Calculated properties

## aluminum nitride, S incorporated on the N sublattice paired with Ti incorporated on the Al sublattice, charge +1, spin 1/2, about Cs symmetry, nucleus: Al with 4 N at 1.86 to 1.94 Å, 2.76 Å from the atom with the most spin, mean of 2 alike
PBEsol on HSE06 geometries results
remark: the isotropic part lacks core polarization
²⁷Al isotropic hyperfine coupling constant: 18.1 MHz
²⁷Al anisotropic hyperfine constant b (A∥ = a + 2b): -0.51 MHz

## α-cristobalite SiO2(101) slab bearing 4.9 single silanols (≡Si-OH) per square nanometer of surface, loss peak (mostly the O-H stretch of hydrogen-bonded OH bonded to Si; the higher in wavenumber of 2 such) in the infrared difference spectrum (after less before, reacting groups only, field normal to the surface, 20 cm-1 line width) of the step B-O-H* + HfCl4 → B-O-HfCl3* + HCl (earlier: BCl3 binds at O-H and loses Cl as HCl, then H2O replaces the grafted group's Cl with OH, releasing HCl (twice)), cell covering 1.6 square nanometres
r²SCAN+rVV10 results
remark: not checked against measurements; the product may have lower forms
IR intensity loss per cell (equivalent single line of the same peak height): 32 km/mol

## bare Ru(0001), band of the Ru-F stretch of F bonded to Ru and W (2 modes per cell) at the reacting site after the step WF4* → WF3* + F* (earlier: WF6 dissociates at its bond to F, then the fragment gives F to the face), 1.0 nm² cell
rev-vdW-DF2 results
remark: the product may have lower forms
bond length averaged over the stretching bonds: 2.234 Å

## tetragonal Al1 N2 Ti1 (I41/amd, tetragonal), Ar interstitial migration, in its equilibrium configuration Ar kicks out a host N atom and occupies its site
r2SCAN results
remark: not checked against measurements; the small cell strains the interstitial, raising its energy; the small cell strains the saddle, raising its energy; by separate channels that join only at a higher energy
energy barrier to diffusion parallel to the (001) plane uncorrected for zero-point vibrations: 2.36 eV
ZPE-corrected diffusion barrier in the (001) plane: 2.35 eV

## diffusion of the pair of substitutional Sn and a vacancy on Cu sites along the (112)[1-10] symmetric tilt grain boundary in θ-CuAl2
PBEsol results
remark: not checked against measurements; the defect's lowest form includes an antisite, and might come apart
energy of the defect at the boundary minus that of the same defect in bulk CuAl2: -0.72 eV

## orthorhombic molybdenum mononitride (Pnma, orthorhombic), Nb incorporated on the Mo sublattice, chemical-potential range limited by precipitation of the pure elements or by vacancies forming spontaneously, without other compounds as competing phases
PBEsol on r²SCAN geometries results
remark: not checked against measurements; the perfect host can distort, which makes this less sure
dissolution energy of Nb from bulk Nb (Mo-rich): -1.14 eV
dissolution energy of Nb from bulk Nb (N-rich): -2.21 eV

## gaseous Al(O)H, name: hydridooxoaluminium
binary-encounter-Bethe (BEB) theory on G0W0 levels//ωB97X-D3(BJ) results
remark: not checked against measurements
total ionization cross section at an incident electron energy of 12 eV: 0.448 Å²
total ionization cross section at an incident electron energy of 15 eV: 1.25 Å²
total ionization cross section at an incident electron energy of 20 eV: 2.63 Å²
total ionization cross section at an incident electron energy of 30 eV: 4.30 Å²
total ionization cross section at an incident electron energy of 50 eV: 5.52 Å²
total ionization cross section at an incident electron energy of 70 eV: 5.72 Å²

## attack by H2O2, with retention of its O–O bond, that ruptures the In–O bond of an InF2(H2O)-OIn(OH)2(H2O) cluster representing In2O3 in aqueous medium, 3 added explicit waters, c(etchant) = 1 mol/L, via initial addition of the new group to the metal
r²SCAN-D4/SMD//B3LYP-D4 results
remark: this method missed its lab check; a structure keeps a stray imaginary mode; includes the metal's uptake of water; the metal may hold too few waters; forms with a further bridge, which can be much lower, were left out
free energy of the third transition state (In-O bond breaking) with respect to the isolated reactants at 25 °C: -43.8 kJ mol⁻¹